DFT (PBEsol) gives MgCd₂Ti₃Ru₃Ir₃ [Imm2] a vL (polycrystal) of 5.155 km s⁻¹, a transverse elastic wave velocity in the polycrystal of 2.560 km s⁻¹ and an elastic Debye temperature θD of 348.0 K.

DFT (PBEsol) gives Ag₄CuAu₃Sb₄ [I4̄2m] a vL (polycrystal) of 3.265 km s⁻¹, a transverse elastic wave velocity in the polycrystal of 1.226 km s⁻¹ and an elastic Debye temperature θD of 152.5 K.

DFT (PBEsol) gives MgMnCu4Si2S8 [Pm] a vL (polycrystal) of 5.760 km s⁻¹, a transverse elastic wave velocity in the polycrystal of 2.794 km s⁻¹ and an elastic Debye temperature θD of 356.5 K.

PET-OMAD-S (machine-learned potential) gives SrCaAgAs [F-43m] a vL (polycrystal) of 3.863 km s⁻¹, a transverse elastic wave velocity in the polycrystal of 2.234 km s⁻¹ and an elastic Debye temperature θD of 252.4 K.

DFT (PBEsol) gives B₂NP [Pmc2₁] a vL (polycrystal) of 12.76 km s⁻¹, a transverse elastic wave velocity in the polycrystal of 8.211 km s⁻¹ and an elastic Debye temperature θD of 1311 K.

DFT (PBEsol) predicts that Sr₂Au₄ZnAgAl₄ [C2/m] has a vL (polycrystal) of 3.819 km s⁻¹, a transverse elastic wave velocity in the polycrystal of 2.058 km s⁻¹ and an elastic Debye temperature θD of 249.9 K.

DFT (PBEsol) predicts that Ta₂Nb₂W₄B₃C [Cm] has a vL (polycrystal) of 5.570 km s⁻¹, a transverse elastic wave velocity in the polycrystal of 2.988 km s⁻¹ and an elastic Debye temperature θD of 418.5 K.

SevenNet-l3i5 (machine-learned potential) predicts that Zn₆SnO₈ [Fm3̄m] has a vL (polycrystal) of 5.681 km s⁻¹, a transverse elastic wave velocity in the polycrystal of 2.783 km s⁻¹ and an elastic Debye temperature θD of 416.1 K.